formula	case	functional	remark	result
silicon (space group Fd-3m) substitutionally doped with indium to 3.9×10²⁰ atoms/cm³ (0.781 atomic percent)	periodic neutral impurities, r2SCAN lattice of the undoped host, spin-orbit coupling neglected	HSE06 on r²SCAN geometries	not checked against measurements	unfolded-band spectral weight at k$_F$ 68 %; In contribution to the band at the Fermi level 9.1 %; fraction of the band on the replaced host atom prior to doping, at the Fermi surface 0.8 %
Cd_In-substituted γ-InSe (R3m) at an Cd fraction of 6.25% on the In site, 1.1×10²¹ cm⁻³	bulk layered host, neutral dopants in periodic supercell geometry at the site neighboring 3 Se and 1 In (bottom half of the layer in z), lattice held at undoped r2SCAN+rVV10 values, site sym. 3m, w/o SOC	TASK on r²SCAN+rVV10 geometries	not checked against measurements; another form is close in energy, and other methods may prefer it	unfolded-band spectral weight at k$_F$ 64 %; Cd contribution to the band at the Fermi level 8.1 %; fraction of the band on the replaced host atom prior to doping, at the Fermi surface 1.8 %
2H-MoTe2 (P63/mmc) with Ta on 4.17% of the Mo sites (5.4×10²⁰ cm⁻³)	bulk layered crystal, periodic array of neutral dopants, at the undoped r2SCAN+rVV10 lattice, no spin-orbit coupling	TASK on r²SCAN+rVV10 geometries	not checked against measurements	unfolded-band spectral weight at k$_F$ 69 %; Ta contribution to the band at the Fermi level 5.7 %; fraction of the band on the replaced host atom prior to doping, at the Fermi surface 3.0 %